crystal	case	functional	Wiberg bond order from Ni to the ligand's carbonyl O	Wiberg bond order from Ni to hydroxide	lowest Wiberg bond order from Ni to water	highest Wiberg bond order from Ni to water
[Ni(C5H7O2)(OH)(H2O)3](aq)	octahedral, triplet, ligand bound by 2 carbonyl O; ligand, in any protonation state: acetylacetonate	ωB97M-V/SMD//B3LYP-D4 with no outer waters	0.20	0.24	0.12	0.14